DFT results

Y2CSe (R-3m)
functional: DFT-HSE06
heat of formation: -1.3 eV atom⁻¹

tetragonal AgZn2InTe4 (I-4)
functional: HSE06+D3
heat of formation: -0.4 eV atom⁻¹

Fe4CoAl2 (I4/mmm)
functional: DFT-r2SCAN
heat of formation: -0.2 eV atom⁻¹

tetragonal HfNbCu (P4/nmm)
functional: DFT-r2SCAN
heat of formation: -0.1 eV atom⁻¹

CaPtO3 (Cmcm)
functional: DFT-HSE06
heat of formation: -1.6 eV atom⁻¹

Ga2SiSe (I-42d)
functional: DFT-r2SCAN
heat of formation: -0.3 eV atom⁻¹

triclinic Ca3MgFe2(CO3)6 (P-1)
functional: r²SCAN+U
heat of formation: -2.2 eV atom⁻¹

tetragonal AgCd2GaO4 (I-42m)
functional: DFT-r2SCAN
heat of formation: -1.3 eV atom⁻¹

trigonal Ba3MnTa2O9 (P-3m1)
functional: r²SCAN+U
heat of formation: -3.3 eV atom⁻¹

La2CdIn5 (I4/mmm)
functional: r²SCAN+rVV10
heat of formation: -0.6 eV atom⁻¹

layered perovskite Sr2RuO4
functional: DFT-r2SCAN
heat of formation: -2.4 eV atom⁻¹

tetragonal W2B (I4/m)
functional: DFT-PBEsol
heat of formation: -0.3 eV atom⁻¹
experimental value: W2B (I4/mcm): formation enthalpy -87 kJ/mol (single crystal)